Crystal; Symmetry; Functional; Result
MgPd2In3; Cmcm; r2SCAN; "imaginary dielectric function ε2 (interband only) at 0.5 eV 51; imaginary dielectric function ε2 (interband only) at 0.75 eV 64; imaginary dielectric function ε2 (interband only) at 1 eV 52; imaginary dielectric function ε2 (interband only) at 1.25 eV 37; imaginary dielectric function ε2 (interband only) at 1.5 eV 32; imaginary dielectric function ε2 (interband only) at 2 eV 20"
La2Mg7; R-3m, #166; r2SCAN; "imaginary dielectric function ε2 (interband only) at 3 eV 9.9; imaginary dielectric function ε2 (interband only) at 5 eV 2.7"
LaRh6Ge4; P-6m2; r2SCAN; "imaginary dielectric function ε2 (interband only) at 3 eV 15; imaginary dielectric function ε2 (interband only) at 5 eV 9.4"
Ru3V5; Cmmm, #65; r2SCAN; "imaginary dielectric function ε2 (interband only) at 3 eV 32; imaginary dielectric function ε2 (interband only) at 5 eV 13"